First-principles data

Ba2SeH2 in I4/mmm, no. 139, (100) biaxial strain, ε = +1% by r2SCAN+D3(BJ) → calculated band gap 2.4 eV
Rh5Zn in P4/mmm, +2.4% biaxial strain in the (001) plane, other dimensions held by PBEsol (remark: without LO-TO splitting) → top optical phonon 219 cm⁻¹
InGaB2N4 in Amm2 by r2SCAN → lattice constant a 2.874 Å, lattice constant b 5.810 Å, lattice constant c 8.879 Å, density 5.872 g/cm³, mean distance to the nearest neighbour 1.727 Å, shortest distance from B to its first shell of neighbours 1.576 Å
VAu3 in P4/mmm, no. 123 by HSE06 (remark: not the ground state; doubtful) → calculated band gap 0.0 eV
HfW2ZrSi4 in Pm, no. 6 by MACE-MPA-0 (machine-learned potential) (remark: without LO-TO splitting) → top optical phonon 374 cm⁻¹
Ba2SrPbTeS3 in Pm, no. 6 by r2SCAN → mean distance from Te to its 6 nearest neighbours 3.317 Å, mean distance from S to its 6 nearest neighbours 3.167 Å
InGaAlP3 in P3m1, no. 156, (0001) biaxial strain, ε = +0.5% by PBEsol (remark: without LO-TO splitting) → top optical phonon 433 cm⁻¹
Y3Rh2In in P4/mmm by r2SCAN+SOC → volume 22 Å³ per atom
NaKSeS in P3m1, no. 156 by r2SCAN → energy of formation -1.0 eV per atom
Al2B2P3As in P3m1, +4.5% shear strain between [0001] and [11-20] by HSE06 → calculated smallest direct gap 0.969 eV, energy relative to the unstrained cell 5.002 meV/atom, shear stress 2.167 GPa
NaNbSe2 in P63/mmc, no. 194 by PET-OMAD-S (machine-learned potential) → elastic constant C44 36.31 GPa, Poisson's ratio (Hill average) 0.249, longitudinal speed of sound in a polycrystal 4.521 km/s, transverse speed of sound in a polycrystal 2.613 km/s, elastic Debye temperature 318.1 K
ScZrW4 in F-43m, no. 216 by r2SCAN → electron-phonon coupling constant λ 0.238, electrons' mean free path at 300 K 9.252 nm
rhombohedral perovskite lanthanum gallium oxide by r2SCAN (remark: without LO-TO splitting) → top optical phonon 719 cm⁻¹
Ni2Ga2Sn in P-3m1, no. 164 by PET-OMat-S (machine-learned potential) → volume 16 Å³ per atom
Sc4ZrC4 in I4/m by OFR2 → density of states within about 0.2 eV of the Fermi level 0.697 states/eV per atom
Na2Li2CaP2 in R-3m, no. 166, uniaxial strain ∥ [1-100]: -0.8% by PBEsol → volume 19 Å³ per atom
InAlGa2TeSe3 in Cm, no. 8, (100) biaxial strain, ε = -0.8% by r2SCAN+D3(BJ) → longest distance from In to its first shell of neighbours 2.756 Å, strain normal to the (100) plane 0.537 %
CsRbCa2Sb2 in P4mm, no. 99 by PBEsol → bulk modulus 19 GPa
Sc2NiZn in P4/mmm, no. 123 by PBEsol → bulk modulus 98 GPa
NbAl4 in R-3m, no. 166 by optB88-vdW → density of states within about 0.2 eV of the Fermi level 0.537 states/eV per atom
AlIn3O4 in Amm2, no. 38 by r2SCAN → mean electron mass 0.22 electron masses
Pb2Sn2HgS5 in Cm, no. 8 by r2SCAN+rVV10 → calculated band gap 0.7 eV
VFe4AlSi2 in R-3m, no. 166, (10-10)-plane biaxial strain: -2.25%, cell clamped out of plane by HSE06 → mean distance to the nearest neighbour 2.328 Å, shortest distance from V to its first shell of neighbours 2.314 Å, longest distance from V to its first shell of neighbours 2.370 Å
Na2TiTeO6 in Fm-3m, no. 225 by PBEsol → static permittivity 49